Task: estimate the DFT-r2SCAN result for the (110) surface of NiW (P4/mmm) (7.5 Å film).
Answer: surface energy γ 2.94 J/m^2

Task: estimate the DFT-PBE result for C11b MoSi₂(001) (15.6 Å thick) (remark: doubtful: it includes the strain energy of another functional's geometry).
Answer: surface energy γ 2.34 J/m^2

Task: estimate the DFT-r2SCAN result for TiVGe₄(110) (F222, orthorhombic) (6.4 Å thick) (remark: doubtful: it includes the strain energy of another functional's geometry).
Answer: surface energy γ 1.21 J/m^2

Q: What does MACE-MPA-0 (machine-learned potential) give for the (0001) surface of ilmenite-type ZnTiO3 (R-3) (9.2 Å film)?
A: The surface energy γ is 0.63 J/m^2.

Q: What does DFT-PBEsol give for tetragonal ZrAl₃(100) (8.0 Å thick)?
A: The surface energy γ is 1.87 J/m^2.

Q: What does DFT (LDA) give for the (001) surface of ZrTi2N3 (Immm) (4.6 Å film) (remark: doubtful: it includes the strain energy of another functional's geometry)?
A: The surface energy γ is 3.36 J/m^2.

In the lab, the (001) surface of MgO (Fm-3m) shows a surface energy of 1.2 J/m² ((001) face, extrapolated to 0 K).
Task: estimate the DFT-PBE result for a (001)-oriented surface of periclase (MgO) (4.2 Å thick) (remark: doubtful: it includes the strain energy of another functional's geometry).
Answer: surface energy γ 0.80 J/m^2

Q: What does DFT-PBEsol give for RhPd₂(0001) (P3̄m1, trigonal) (20.2 Å thick)?
A: The surface energy γ is 1.69 J/m^2.

Task: estimate the r2SCAN+rVV10 result for the (001) surface of Nb3Mo4 (C2/m) (14.2 Å film) (remark: doubtful: it includes the strain energy of another functional's geometry).
Answer: surface energy γ 3.38 J/m^2

Experimentally, Bi (phase not stated) has a mean surface energy of 0.5 J/m² (513 K).
Q: What does DFT-PBE give for rhombohedral Bi(0001) (R3̄m, rhombohedral) (7.7 Å thick) (remark: doubtful: it includes the strain energy of another functional's geometry)?
A: The surface energy γ is 0.12 J/m^2.

Task: estimate the DFT-PBEsol result for ordered Hf₀.₅Ti₀.₅O₂(100) (C2, monoclinic) (9.7 Å thick).
Answer: surface energy γ 1.05 J/m^2

Q: What does EAM (force field) give for L10 NiPt(110) (P4/mmm, tetragonal) (13.3 Å thick)?
A: The surface energy γ is 2.48 J/m^2.